MgZr3N [Pmmm], -3.6% biaxial strain in the (100) plane, other dimensions held by PBEsol -> electronic DOS in a window of about ±0.2 eV centered on the Fermi energy 0.536 states/eV per atom, strain energy 44.99 meV/atom, direction-averaged in-plane stress σip (positive for tension) -11.85 GPa
LaYAuZn [#216] by LDA -> electronic DOS in a window of about ±0.2 eV centered on the Fermi energy 0.849 states/eV per atom, mean Fermi velocity ⟨vF⟩ 4.083 10⁵ m/s